[DFT (r2SCAN)] Ca3Mg6Ge2Si3 in P63/m: K_0 = 56 GPa
[hybrid DFT (HSE06)] MnFeTi2O6 in R3, wavelength: 193: HSE06 refractive index at 193 nm = 2.54, Δn at 193 nm (HSE06 bands) = 0.134